Simulation summary

Within DFT-HSE06, orthorhombic Pt$_{2}$Zr in Immm, No. 71 is found to have a volume of 17.3 Å³/atom.
orthorhombic BaO$_{3}$Sn in Imma, No. 74 was studied in DFT (LDA), where its highest zone-centre vibration of the computed cell equals 754.5 cm⁻¹.